tetragonal As₄SiSnZn₂ (I4̄), Sn 3d5/2 core level by HSE → binding energy relative to the valence band maximum 482.66 eV
BaTiF6 (R-3m), electrons by r2SCAN + SOC (remark: The electrons are so heavy that they may hop rather than move in bands, which the calculation assumes) → highest power factor normalised by the relaxation time at room temperature 7.7 ×10¹⁰ W/(m K² s), highest power factor normalised by the relaxation time at 600 K 4.9 ×10¹⁰ W/(m K² s), highest power factor normalised by the relaxation time at 900 K 3.3 ×10¹⁰ W/(m K² s)
AuCu3-type LaTl₃ by r²SCAN → superconducting energy gap 0.19 meV, relative spread of the superconducting gap 20 %, London penetration length 44 nm, coherence length 540 nm, electronic specific heat coefficient γ including electron-phonon enhancement 8.4 mJ/(K² mol of formula units), sum of the spin-up and spin-down DOS at the Fermi energy 0.55 per eV per atom
monoclinic B₂GdLi₃O₆ (P2₁/c), at 600 K by r²SCAN → lattice thermal conductivity along the a axis 2.2 W/mK, lattice thermal conductivity along the b axis 1.8 W/mK, phonon thermal conductivity parallel to c 1.8 W/mK